K2Na3H5 [C2/m]; r²SCAN; m<sub>h</sub>* (harmonic average over directions): 2.214 m_e
AgSc<sub>2</sub>In [P4/mmm, #123], using the MgSc<sub>2</sub>In cell parameters; r²SCAN; min. optical phonon freq. at Γ (imag. as negative): 70.75 cm^-1
GaAl<sub>2</sub>As<sub>3</sub> [P3m1, #156], biaxially strained by +1% in the (10-10) plane; r²SCAN; E(ε) − E(0): 2.178 meV per atom; average in-plane stress (σ<sub>xx</sub> + σ<sub>yy</sub>)/2 (tensile > 0): 1.539 GPa
WVS3Se [P3m1], +1.5% biaxial strain in the (0001) plane; HSE06+D3(BJ); magnetization M: 0.17 μB/atom
Ca2LaTaO6 [R-3], at 20 GPa; r²SCAN; min. optical phonon freq. at Γ (imag. as negative): -43.72 cm^-1; direction-averaged optical dielectric constant: 4.193; orientationally averaged refractive index in the long-wavelength limit: 2.048; birefringence (n<sub>e</sub> − n<sub>o</sub>): -0.052
Ca<sub>3</sub>Se<sub>2</sub>Te [P-3m1, #164], at p = 1 GPa; PET-OMAD-S (machine-learned potential); min. optical phonon freq. at Γ (imag. as negative): 86.04 cm^-1; lattice thermal conductivity at room temperature, averaged over x, y and z: 6.960 W m⁻¹ K⁻¹; in-plane (⊥ c) lattice thermal conductivity at room temperature: 7.035 W m⁻¹ K⁻¹; c-axis lattice thermal conductivity at room temperature: 6.812 W m⁻¹ K⁻¹; Tr(κ<sub>L</sub>)/3 at room temperature with zero isotopic mass variance: 7.263 W m⁻¹ K⁻¹
CsLiMgTe<sub>2</sub> [C2/m, #12]; PBEsol; min. optical phonon freq. at Γ (imag. as negative): 32.91 cm^-1
SrHfCu<sub>4</sub>Al<sub>2</sub> [P-6m2, #187]; HSE06; formation enthalpy: -0.23 eV atom⁻¹
RhNiIn2 [P4/mmm]; WC; electronic density of states near the Fermi level (within about 0.4 eV): 0.578 states/eV per atom
Ba2AuCuP2 [P-6m2]; PET-OMat-S (machine-learned potential); bulk modulus B<sub>0</sub>: 59 GPa
NbOsAs [F-43m, #216]; HSE06; C44: 98.26 GPa; ν (Hill average): 0.330; longitudinal sound speed in the polycrystalline material: 5.488 km s⁻¹; transverse wave speed c<sub>T</sub> in a polycrystalline solid: 2.765 km s⁻¹; elastic-constant Debye temperature T<sub>D</sub>: 354.9 K
RuCoPbO6 [P312], at 4 GPa; r²SCAN; magnetization M: 0.33 μB/atom
ordered Cs<sub>0.5</sub>K<sub>1.5</sub>S [P-4m2, #115]; PBEsol; min. optical phonon freq. at Γ (imag. as negative): 55.30 cm^-1; direction-averaged optical dielectric constant: 3.320; lattice thermal conductivity at room temperature, averaged over x, y and z: 0.912 W m⁻¹ K⁻¹; in-plane (⊥ c) lattice thermal conductivity at room temperature: 0.987 W m⁻¹ K⁻¹; c-axis lattice thermal conductivity at room temperature: 0.763 W m⁻¹ K⁻¹; Tr(κ<sub>L</sub>)/3 at room temperature with zero isotopic mass variance: 0.913 W m⁻¹ K⁻¹
V3TiRh2 [P4mm]; r2SCAN+SOC; average volume per atom: 13.8 Å³ per atom
Sc2RuCo3 [R-3m]; HSE06; calculated band-gap energy: 0.00 eV
ordered Zr<sub>0.5</sub>Ti<sub>0.5</sub>Mn<sub>2</sub> [F-43m, #216]; PBEsol; average volume per atom: 13.1 Å³ per atom